Calculated properties

1. silicon dangling bond with three oxygen back bonds near the interface between SiO2 and the polar surfaces of 4H-SiC, 4.6 Å into the amorphous SiO2 from interface 1, the Si face, (0001), of 4H-SiC against SiO2, total charge 0, reaction: Si• + HCl → Si-Cl + H: HSE06 (remark: one path at one site in one model; not checked against measurements) energy of the reaction-path starting point relative to the neutral dangling bond and HCl at infinite separation 0.19 eV, FS energy referenced to the separated reactants, neutral dangling bond and gas-phase HCl 0.00 eV, reaction energy for infinitely separated reactants and products -0.09 eV
2. Si dangling bond backed by two O and one Si near the SiO2/Si(001) interface (model 2), 0.9 Å into the amorphous SiO2 from interface 1, total charge 0, reaction: Si• + HCl → Si-Cl + H: RPBE (remark: one path at one site in one model; not checked against measurements) energy of the reaction-path starting point relative to the neutral dangling bond and HCl at infinite separation 0.41 eV, FS energy referenced to the separated reactants, neutral dangling bond and gas-phase HCl 0.78 eV, reaction energy for infinitely separated reactants and products 0.68 eV